Computed values

At the r²SCAN+rVV10 level, rhombohedral KPrO2(10-14) on a cubic SrTiO3(110) substrate shows a work of separation of 0.587 J/m², a shortest distance across of 2.42 Å and an interface dipole of -0.888 eV.
According to r²SCAN+rVV10, cubic Pt(111) on an orthorhombic Ti6Ge5(110) substrate has a work of separation of 4.82 J/m², a shortest distance across of 2.33 Å and a contact potential of 1.23 eV.
According to r²SCAN+rVV10, P-3m1 Ta2C(0001) on P-6m2 InSe(0001) (remark: this method failed a lab check: work of separation) has a work of separation of 1.91 J/m².
At the r²SCAN+rVV10 level, Rh(001) on PbWO4(101) (scheelite structure) (remark: this method failed a lab check: a work of adhesion's change between two substrates) shows a work of separation of 1.02 J/m², a work of adhesion (at most twice the metal's surface energy) of 1.02 J/m² and a contact angle of 132 degrees.
At the r²SCAN+rVV10 level, orthorhombic Cs2S(001) on an orthorhombic CaSnO3(010) substrate shows a work of separation of 0.796 J/m², a shortest distance across of 2.56 Å and an interface dipole of -2.12 eV.
According to r²SCAN+rVV10, rhombohedral Bi(01-12) on an orthorhombic P2O5(100) substrate (remark: this method failed a lab check: work of separation) has a work of separation of 0.138 J/m².
According to r²SCAN+rVV10, tetragonal MnGa(001) on an orthorhombic Sb2S3(100) substrate (remark: this method failed a lab check: work of separation) has a work of separation of 2.22 J/m².
According to r²SCAN+rVV10, cubic K2SiF6(111) on a hexagonal InGaO3(0001) substrate has a work of separation of 0.171 J/m², a shortest distance across of 2.74 Å and an interface dipole of -0.345 eV.
According to r²SCAN+rVV10, I4/mcm Zr2Si(211) on P63mc CdSe(10-10) (remark: this method failed a lab check: work of separation) has a work of separation of 1.63 J/m².
According to r²SCAN+rVV10, hexagonal Lu(0001) on a cubic Au(111) substrate, coincidence cell 2 has a work of separation of 3.63 J/m², a shortest distance across of 2.72 Å and a contact potential of -1.28 eV.
According to r²SCAN+rVV10, cubic NaF(100) on a cubic BaZrO3(100) substrate has a work of separation of 0.729 J/m², a shortest distance across of 2.23 Å and an interface dipole of -0.761 eV.
According to r²SCAN+rVV10, tetragonal Cu2HgSiTe4(001) on an orthorhombic InBr(110) substrate, coincidence cell 2 has a work of separation of 0.437 J/m², a shortest distance across of 2.56 Å and an interface dipole of 0.248 eV.
At the r²SCAN+rVV10 level, cubic NdZn(111) on a cubic Co(111) substrate shows a work of separation of 3.28 J/m², a shortest distance across of 2.48 Å and a contact potential of -1.22 eV.
At the r²SCAN+rVV10 level, I-42d CuGaTe2(110) on F-43m InAs(110) shows a work of separation of 1.16 J/m², a shortest distance across of 2.35 Å and an interface dipole of 0.0883 eV.
At the r²SCAN+rVV10 level, Im-3m Ra(100) on R-3c Ti2O3(01-12) shows a work of separation of 0.919 J/m², a shortest distance across of 2.62 Å and a contact potential of -0.549 eV.
At the r²SCAN+rVV10 level, cubic PrH2(110) on a cubic LaH2(110) substrate, coincidence cell 4 shows a work of separation of 2.15 J/m², a shortest distance across of 2.41 Å and a contact potential of 0.187 eV.
According to r²SCAN+rVV10, I4/mmm Ba2HfS4(001) on R-3 NiTiO3(10-11) has a work of separation of 1.01 J/m², a shortest distance across of 2.34 Å and an interface dipole of -1.68 eV.
At the r²SCAN+rVV10 level, P63/mmc Ti2GaC(0001) on Fm-3m LuS(100) shows a work of separation of 2.39 J/m², a shortest distance across of 2.59 Å and a contact potential of 2.30 eV.
According to r²SCAN+rVV10, orthorhombic NiSi(001) on a trigonal Nd2O2S(0001) substrate (remark: this method failed a lab check: work of separation) has a work of separation of 1.57 J/m².
According to r²SCAN+rVV10, tetragonal In(001) on a hexagonal AlN(11-20) substrate (remark: this method failed a lab check: work of separation) has a work of separation of 1.05 J/m².
According to r²SCAN+rVV10, the ZrNCl bilayer has a work of separation of 0.242 J/m², a shear stiffness of 11.4 GPa/nm and a gap between the layers' outermost nuclei of 3.01 Å.
According to r²SCAN+rVV10, I41/amd Sn(110) on P6/mmm YGa2(11-20), fit 3 has a work of separation of 1.76 J/m², a shortest distance across of 2.68 Å and a contact potential of 0.239 eV.
According to r²SCAN+rVV10, hexagonal Nd(0001) on a trigonal La2O2Se(01-11) substrate (remark: this method failed a lab check: work of separation) has a work of separation of 1.10 J/m².
According to r²SCAN+rVV10, tetragonal MnGa(001) on a W(100) (Im-3m) substrate has a work of separation of 4.22 J/m² and a shortest distance across of 2.45 Å.